* *H2O → *OH + *H on PF3*-precovered Ir(111), 2.9 PF3* nm⁻², 1.03 nm² cell: optB88-vdW//rev-vdW-DF2 (remark: the same calculation in rev-vdW-DF2 missed its lab check on clean surfaces' barriers) activation energy from the adsorbed reactant 0.84 eV, reverse barrier referenced to the products adsorbed separately 0.56 eV, transition-state destabilisation relative to the clean surface, both energies referenced to the gas (positive = less stable) -0.01 eV
* loss of one O atom from adsorbed HCHO to the Mo(110) surface, leaving CH2* and O*, at an oxygen precoverage of 10.7 atoms per nm², 1.12 nm² cell: RPBE//rev-vdW-DF2 (remark: the layer has a lower arrangement that the search missed) activation energy from the adsorbed reactant 0.96 eV, transition-state destabilisation relative to the clean surface, both energies referenced to the gas (positive = less stable) 0.98 eV
* reaction Rh(CH2CHCHCH2)(Cp)* → Rh(cyclo[CCHCHCHCH])(CH2CHCHCH2)* + H* on Rh(211) precovered with 7.9 O per nm², 1.78 nm² cell: optB88-vdW//rev-vdW-DF2 (remark: the same calculation in rev-vdW-DF2 missed its lab check on clean surfaces' barriers; the surface itself rearranges; the layer rearranges into a higher form than its reference, and a lower one may exist) activation energy from the adsorbed reactant 0.93 eV, transition-state level on the energy profile, with the gas-phase reactant as zero -1.11 eV, transition-state destabilisation relative to the clean surface, both energies referenced to the gas (positive = less stable) 2.07 eV